At the r2SCAN+D3(BJ)-ATM level, the point defect O(i)⁰ in Pd1 Pt1 Ru1 Ta1 (Pmmm) (simulation box of 32 atoms) shows a density of states within about 0.4 eV of the Fermi level of 0.570 states/eV per atom.

At the PET-OMat-S (machine-learned potential) level, Co3 Fe5 Pd2(110) (P4/mmm) (thickness t = 7.7 Å) shows a surface energy of 2.08 J/m².

At the LAK level, the point defect Al(Si) (next to 2 Ge and 2 Si) in Ge2 Si1 (C2) (sublattice concentration 1/16) shows a computed widest gap near the Fermi level of 1.296 eV and a computed gap between filled and empty levels of 0.000 eV.

At the SevenNet-l3i5 (machine-learned potential) level, the (100) surface of NbWGe2Si2 (C2/m) (16.3 Å film) shows a surface energy of 0.96 J/m².